HfNi<sub>2</sub> intermetallic in No. 139, (110) surface plane, NSP calculation by DFT-r2SCAN => vacuum work function 4.1 eV
strontium rhodium germanide SrRh<sub>4</sub>Ge<sub>6</sub> in No. 121 by DFT-r2SCAN => ρ 7.89 g/cm^3, E<sub>compound</sub> − E<sub>competing</sub> phases 35 meV atom⁻¹, E<sub>coh</sub> 4.81 eV/atom, D(E<sub>F</sub>) 0.20 per eV per atom
Cs<sub>3</sub>GeTe<sub>3</sub>(001) surface in No. 15 by r²SCAN+rVV10 => surface formation energy 0.4 J/m²
BaIn2F8 in C2/m by DFT-r2SCAN => rigidity modulus 37 GPa, Young's modulus E 100 GPa
ordered Ta<sub>0.5</sub>Nb<sub>0.5</sub>O<sub>2</sub> in No. 12, interstitial Br by r²SCAN, against HSE06's band edges => donor depth below E<sub>c</sub> 0.68 eV, acceptor level above the VBM 0.31 eV, deepest defect transition level, from the nearer of the VBM and CBM 0.31 eV
Ni3InN in Pm-3m, (310) surface, no spin by DFT-r2SCAN => surface formation energy 1.4 J/m²
Sc<sub>2</sub>CuAl<sub>3</sub> intermetallic in No. 166 by DFT-r2SCAN => E<sub>form</sub> -0.5 eV/atom
cobalt aluminum arsenide CoAl<sub>35</sub>As<sub>36</sub> in No. 164 by DFT-r2SCAN => magnetic moment per atom 0.0 μ_B/atom
hafnium zirconium arsenide HfZrAs in No. 58 by DFT-r2SCAN => magnetic moment per atom 0.0 μ_B/atom
ordered W<sub>0.875</sub>Mo<sub>0.125</sub> in No. 229, isolated Ru solute atom by DFT-r2SCAN => Ru solution enthalpy 0.84 eV, Ru dissolution enthalpy under solute-saturated conditions 0.91 eV, Ru impurity relaxation volume Ω<sub>rel</sub> -2.0 Å3
Ho<sub>2</sub>Mn<sub>2</sub>O<sub>7</sub> pyrochlore by DFT-HSE06 (remark: 4f levels left out) => calculated minimum direct energy gap 2.77 eV
Bi3AlS6 in P21/m by r²SCAN+rVV10 => E<sub>form</sub> -0.6 eV/atom